First-principles data

- Na3LiCuTeO6 in C2: r2SCAN+U Cu quadrupolar coupling constant C_Q (absolute value) 105 MHz, highest nuclear quadrupole resonance frequency of copper 52.6 MHz, V_zz(Te) 4.16 ×10²¹ V/m², tellurium electric field gradient (EFG) asymmetry parameter 0.01
- CaZrWO6 in P-31c: r2SCAN O quadrupolar coupling constant C_Q (absolute value) 0.759 MHz, highest nuclear quadrupole resonance frequency of oxygen 0.226 MHz
- HgIn4I2Br2 in C2/m: r2SCAN+rVV10 Br quadrupolar coupling constant C_Q (absolute value) 63.9 MHz, highest nuclear quadrupole resonance frequency of bromine 32.2 MHz
- C13H16ClN3O2S in P-1: r2SCAN+rVV10 Cl quadrupolar coupling constant C_Q (absolute value) 67.9 MHz, highest nuclear quadrupole resonance frequency of chlorine 34.0 MHz